DFT results

Task: estimate the r2SCAN+rVV10 result for C23H15BrO (P21).
Answer: quadrupole coupling size (Br) 544 MHz and highest NQR line (Br) 273 MHz

Task: estimate the DFT-r2SCAN result for trigonal CaMgAg₂Ga₂ (P3̄m1).
Answer: quadrupole coupling size (Ga) 31.1 MHz and highest NQR line (Ga) 15.6 MHz